Computed values

AgRbK2Cl4 (P2/m)
functional: PET-MAD-S 1.6 (machine-learned potential)
heat of formation: -1.8 eV atom⁻¹